Computed values

DFT-r2SCAN run on HfTi2GeO8 (Pmm2), N substituting for O (site 6 of 8), 1 in 32 finished: net spin moment of the cell = 1 μB, largest spin moment on one atom = 0.719 μB
vdW-DF-cx run on Rb2KTeH (P4/mmm), neutral H vacancy (VH), periodic cell with 40 atoms finished: net spin moment of the cell = 1 μB, largest spin moment on one atom = 0.158 μB
r2SCAN+D4 run on Hg2OCl (P-1), N substituting for O, 1 in 8 finished: net spin moment of the cell = 1 μB, largest spin moment on one atom = 0.763 μB
r2SCAN+rVV10 run on Ga4Al3N7 (Cm), Mn on the Al site (MnAl) (site 2 of 3), Mn doping level: 11.1% finished: net spin moment of the cell = 4 μB, largest spin moment on one atom = 3.318 μB
HLE16 run on wolframite-type zinc tungsten oxide, Co on the Zn site (CoZn), sublattice concentration 1/8 finished: net spin moment of the cell = 3 μB, largest spin moment on one atom = 2.625 μB
BLYP run on Pb2AlTaO6 (R-3), neutral Ta-on-Pb antisite defect (TaPb), periodic cell with 40 atoms finished: net spin moment of the cell = 3 μB, largest spin moment on one atom = 1.411 μB
DFT-r2SCAN run on Pb6CdTe7 (I4/mmm), neutral Pb vacancy (VPb) (site 3 of 3), periodic cell with 28 atoms (remark: doubtful: the moment doesn't fit the electron count, so bands are partly filled on this k-mesh) finished: net spin moment of the cell = 1.256 μB, largest spin moment on one atom = 0.205 μB
DFT-r2SCAN run on LuAl3C3 (P63/mmc), neutral Al vacancy (VAl) (3-fold site), periodic cell with 56 atoms (remark: doubtful: the moment doesn't fit the electron count, so bands are partly filled on this k-mesh) finished: net spin moment of the cell = 1.99 μB, largest spin moment on one atom = 0.401 μB
HISS run on Ba2FeBiO6 (I4/mmm), neutral O vacancy (VO), periodic cell with 30 atoms (remark: not the ground state) finished: net spin moment of the cell = 12.72 μB, largest spin moment on one atom = 3.941 μB
DFT-PBEsol run on Mg2CdZn4O7 (R3m), neutral Zn vacancy (VZn) (site 3 of 4), periodic cell with 42 atoms (remark: doubtful: the moment doesn't fit the electron count, so bands are partly filled on this k-mesh) finished: net spin moment of the cell = 1.75 μB, largest spin moment on one atom = 0.316 μB
DFT-PBEsol run on 2H-YCuO2 (P63/mmc), Er on the Y site (ErY), sublattice concentration 1/8 finished: net spin moment of the cell = 3 μB, largest spin moment on one atom = 2.804 μB
rVV10 run on laitakarite (Bi4Se3), Cr on the Bi site (CrBi) (6-fold site), sublattice concentration 1/16 (remark: doubtful: the moment doesn't fit the electron count, so bands are partly filled on this k-mesh) finished: net spin moment of the cell = 3.236 μB, largest spin moment on one atom = 3.154 μB
DFT-r2SCAN run on ordered Ga0.5Al0.5As (P3m1), neutral As vacancy (VAs) (site 5 of 6), periodic cell with 48 atoms (remark: doubtful: the moment doesn't fit the electron count, so bands are partly filled on this k-mesh) finished: net spin moment of the cell = 0.778 μB, largest spin moment on one atom = 0.066 μB
DFT (LDA) run on α-dimagnesium tricarbide, Ag on the Mg site (AgMg), sublattice concentration 1/16 (remark: doubtful: the moment doesn't fit the electron count, so bands are partly filled on this k-mesh) finished: net spin moment of the cell = 0.662 μB, largest spin moment on one atom = 0.090 μB
DFT (LDA) run on Mo3S2SeTe3 (Cm), In substituting for Mo (next to 1 S, 2 Se and 3 Te), 1 in 15 (remark: doubtful) finished: net spin moment of the cell = 0.000 μB, largest spin moment on one atom = 0.000 μB
r2SCAN+rVV10 run on ordered Mg0.5Cd0.5Se (P-4m2), As on the Se site (AsSe), sublattice concentration 1/16 finished: net spin moment of the cell = 1 μB, largest spin moment on one atom = 0.358 μB
DFT-PBEsol run on Cs2As3 (Fmmm), Sn on the As site (SnAs) (site 2 of 2), sublattice concentration 1/18 (remark: doubtful: the moment doesn't fit the electron count, so bands are partly filled on this k-mesh) finished: net spin moment of the cell = 0.557 μB, largest spin moment on one atom = 0.071 μB
DFT-HSE06 run on stannite Cu2CdGeTe4, Ni on the Cu site (NiCu), sublattice concentration 1/8 (remark: doubtful) finished: net spin moment of the cell = 1 μB, largest spin moment on one atom = 0.914 μB
DFT-PBEsol run on KMgCl3 (P4/mbm), neutral Cl vacancy (2-fold site), 40-atom cell finished: net spin moment of the cell = 1 μB, largest spin moment on one atom = 0.061 μB
AM05 run on ordered CsLi2As0.5Sb0.5 (Pmm2), neutral Sb vacancy (VSb), periodic cell with 32 atoms (remark: doubtful: the moment doesn't fit the electron count, so bands are partly filled on this k-mesh) finished: net spin moment of the cell = 0.746 μB, largest spin moment on one atom = 0.008 μB
DFT-PBEsol run on Fr2PtCl6 (Fm-3m), Se on the Cl site (SeCl), sublattice concentration 1/24 finished: net spin moment of the cell = 1 μB, largest spin moment on one atom = 0.488 μB
r2SCAN+D3(BJ) run on Ba3V2O8 (R-3m), Te substituting for V, 12.5% Te finished: net spin moment of the cell = 1 μB, largest spin moment on one atom = 0.211 μB
DFT-PBEsol run on BaOsCoO6 (P312), neutral F interstitial defect (F_i), periodic cell with 27 atoms finished: net spin moment of the cell = 2 μB, largest spin moment on one atom = 0.386 μB
DFT-r2SCAN run on CoPt6Sn (P4/mmm), neutral Pt vacancy (VPt) (next to 2 Co, 8 Pt and 2 Sn), periodic cell with 32 atoms (remark: doubtful) finished: net spin moment of the cell = 0.204 μB
DFT-PBEsol run on Na2YAgI6 (R3), neutral I vacancy (3-fold site), 30-atom cell finished: net spin moment of the cell = 0.985 μB, largest spin moment on one atom = 0.172 μB
DFT-r2SCAN run on defect chalcopyrite HgAl2S4, Zn on the Al site (ZnAl) (site 2 of 2), sublattice concentration 1/16 finished: net spin moment of the cell = 1 μB, largest spin moment on one atom = 0.103 μB
DFT-PBEsol run on Ca4IrO6 (R-3c), Y substituting for Ca (8-fold site), 1 in 16 finished: net spin moment of the cell = 3 μB, largest spin moment on one atom = 0.383 μB
DFT-r2SCAN run on TiVO3 (R32), neutral O vacancy (Vac_O) (site 2 of 2), periodic cell with 40 atoms finished: net spin moment of the cell = 0.000 μB, largest spin moment on one atom = 1.930 μB
r2SCAN+rVV10 run on strontium hafnium oxide (Pnma), Ca on the Hf site (CaHf), sublattice concentration 1/8 finished: net spin moment of the cell = 2 μB, largest spin moment on one atom = 0.218 μB
DFT-PBEsol run on ordered TiPtGe0.6Si0.4 (Imm2), neutral Pt-on-Si antisite defect (PtSi), periodic cell with 30 atoms (remark: doubtful: the moment doesn't fit the electron count, so bands are partly filled on this k-mesh) finished: net spin moment of the cell = 0.702 μB, largest spin moment on one atom = 0.088 μB
N12 run on CaV2O5 (P21/m), Co substituting for Ca, 1 in 4 (remark: doubtful: the moment doesn't fit the electron count, so bands are partly filled on this k-mesh) finished: net spin moment of the cell = 2.796 μB, largest spin moment on one atom = 2.244 μB
PBEsol+U run on Mn2NiO8, Tc on the Mn site (TcMn) in a sheet, sublattice concentration 1/6 finished: net spin moment of the cell = 6 μB, largest spin moment on one atom = 1.586 μB